compound  space group  functional  remark  result
Cs3TlCo2Br8  P-3m1, No. 164  HSE06 hybrid DFT  -  calculated min. direct gap 3.80 eV; calculated band-gap energy (incl. SOC) 3.68 eV
Li2BaIrCl8  P-1  HSE06 hybrid DFT  -  calculated min. direct gap 1.51 eV
Cs3HoEr2S6  C2/m, No. 12  HSE06 hybrid DFT  4f levels left out  calculated min. direct gap 3.37 eV
Ag2MgSiSe3S  Cm  GW (G0W0 from r2SCAN)  -  calculated min. direct gap 2.24 eV; renormalisation factor Z at the valence-band maximum 0.77; spectral weight of the quasiparticle peak at the CBM 0.80; calculated band-gap energy (incl. SOC) 2.19 eV; calculated direct band gap with SOC 2.22 eV
Tl2Ce2USe6  C2/m, No. 12  r2SCAN+rVV10  -  calculated min. direct gap 0.34 eV; calculated band-gap energy (incl. SOC) 0.32 eV
RbSiH  P21/m, No. 11  HSE06 hybrid DFT  -  calculated min. direct gap 1.43 eV; calculated band-gap energy (incl. SOC) 1.32 eV
TlCeAlSe4  P21/m, No. 11  r2SCAN+rVV10  -  calculated min. direct gap 0.26 eV; calculated band-gap energy (incl. SOC) 0.17 eV
K3InNp2S6  C2/m, No. 12  r2SCAN+rVV10  -  calculated min. direct gap 0.43 eV; calculated band-gap energy (incl. SOC) 0.00 eV